DFT results

Crystal & Space group & Case & Method & Remark & Formation energy from the elements [eV/atom] \\
\hline
Rb$_{2}$BaZn$_{2}$S$_{4}$ & P$\bar{1}$, no. 2 & P-1 order with 25% unlike pairs & BLYP & doubtful: it includes the strain energy of another functional's geometry & -1.31 \\
Hf10Al6N & P-31m & - & PBEsol & - & -0.53 \\
Cu2HgGeS2Se2 & Fmm2 & - & PBEsol & - & -0.28 \\
Ga4Ge4Te3S & Pm & - & LDA & doubtful: it includes the strain energy of another functional's geometry & -0.25 \\
Sn$_{9}$C$_{7}$ & P3m1, no. 156 & - & TM & doubtful: it includes the strain energy of another functional's geometry & 0.94 \\
ZrHfPd2Si4 & Pm & - & WC & doubtful: it includes the strain energy of another functional's geometry & -0.55 \\
MoW6 & C2/m & - & LDA & doubtful: it includes the strain energy of another functional's geometry & 0.02 \\
La4Zn4InSn3 & Pm & - & PET-OMat-S (machine-learned potential) & - & -0.57 \\
Ag$_{7}$In & Pmmm, no. 47 & - & LAK & - & 0.00 \\
MoReSe$_{2}$Te$_{2}$ & P$\bar{6}$m2, no. 187 & - & r2SCAN & doubtful: it includes the strain energy of another functional's geometry & -0.21 \\
Sb$_{2}$S$_{7}$ & P$\bar{1}$, no. 2 & - & rev-vdW-DF2 & - & -0.07 \\
NiAuAg3In & P-6m2 & - & PET-OMat-S (machine-learned potential) & - & 0.03 \\
ScNbN$_{2}$ & P3m1, no. 156 & - & PBEsol & - & -1.65 \\
Ru$_{2}$Si$_{3}$ & P$\bar{3}$m1, no. 164 & - & HSE06 & doubtful: it includes the strain energy of another functional's geometry & -0.49 \\
NbSi & F$\bar{4}$3m, no. 216 & - & LDA & doubtful: it includes the strain energy of another functional's geometry & 1.00 \\
Cu$_{2}$AlBSe$_{4}$ & I$\bar{4}$, no. 82 & - & r2SCAN & - & -0.46 \\
Mg$_{2}$GeO$_{4}$ & Fd$\bar{3}$m, no. 227 & - & r2SCAN & - & -2.62 \\
Ti2Nb3Ru5 & P4/mmm & - & HSE06 & - & -0.60 \\
Hg$_{5}$S$_{4}$Te & I$\bar{4}$, no. 82 & - & LDA & - & -0.21 \\
NiCuAl$_{2}$ & Cmme, no. 67 & - & HSE06 & - & -0.40 \\
C$_{18}$H$_{22}$As$_{2}$O$_{4}$ & P$\bar{1}$, no. 2 & - & rVV10 & - & -0.24 \\
Cs$_{2}$SnF$_{2}$Br$_{2}$Cl$_{2}$ & Fmmm, no. 69 & - & PBEsol & - & -1.91 \\
Hf$_{3}$TiS$_{5}$Se$_{3}$ & P3m1, no. 156 & - & rev-vdW-DF2 & - & -1.53 \\
Ag$_{2}$SiSe$_{3}$ & Cmc2$_{1}$, no. 36 & - & SevenNet-0 (machine-learned potential) & - & -0.28 \\